{"compound": "MoOF4 adsorbed on Mo(110)", "method": "rev-vdW-DF2", "remark": "this method missed its lab check on binding energies", "ΔG_ads (harmonic approximation, 200 °C, 10 Pa) [eV]": -2.24, "ΔG_ads (harmonic approximation, 300 °C, 10 Pa) [eV]": -1.96, "ΔG_ads (harmonic approximation, 400 °C, 10 Pa) [eV]": -1.69}
{"compound": "NO(ads) on Ru(10-15)", "method": "r2SCAN+rVV10//rev-vdW-DF2", "remark": "the same calculation in rev-vdW-DF2 missed its lab check on binding energies", "ΔG_ads (harmonic approximation, 200 °C, 10 Pa) [eV]": -2.11, "ΔG_ads (harmonic approximation, 300 °C, 10 Pa) [eV]": -1.85, "ΔG_ads (harmonic approximation, 400 °C, 10 Pa) [eV]": -1.59}